{"compound": "Ag1 Ga2 Sc2(0 1 0) surface", "space_group": "C2/m", "system": "4.2 Å film", "method": "r2SCAN", "work function Φ [eV]": 3.89}
{"compound": "Au1 Bi1 Sr1(11-20) surface", "space_group": "P-6m2", "system": "9.5 Å film", "method": "r2SCAN", "work function Φ [eV]": 3.36}
{"compound": "Cu1 La3(1 0 0) surface", "space_group": "Pnma", "system": "3.5 Å film", "method": "r²SCAN+SOC", "work function Φ [eV]": 2.70}
{"compound": "triiron aluminide (Fe3Al)", "space_group": "I4/mmm", "system": "(1 0 0) slab, 4.0 Å film", "method": "HISS", "remark": "doubtful: the run may have ended in a false, metastable or unconverged electronic or spin state", "work function Φ [eV]": 4.54}
{"compound": "NaGeSb", "space_group": "P63mc", "system": "(10-10) surface, 13.9 Å film", "method": "LDA", "work function Φ [eV]": 3.71}
{"compound": "Ta2 Te3", "system": "neutral Ta-site vacancy (V_Ta) (11-fold site) in a sheet, 30-atom cell", "method": "PBEsol", "remark": "doubtful", "work function Φ [eV]": 4.50}
{"compound": "Ag1 Ti1", "system": "(101)-oriented film, about 14 Å thick, with Cu for the outermost Ag", "method": "r2SCAN", "work function Φ [eV]": 4.19}
{"compound": "ZrAsS", "space_group": "Immm", "system": "(100) surface, 7.2 Å film", "method": "MS0", "work function Φ [eV]": 4.19}